First-principles data

At the rVV10 level, C28H12F4N4O2S2 (P-1) (at 2 GPa) (remark: doubtful: the gap is so narrow that the bands may be inverted) shows an electron band mass of 1.42 m₀.